Simulation summary

HSE06 gives monoclinic NaHfZrN₃ in No. 12 (remark: doubtful: it includes the strain energy of another functional's geometry) a ΔH_mix relative to NaHf₂N₃ (P3̄m1) and NaZr₂N₃ (P3̄m1) of 0.455 meV/atom.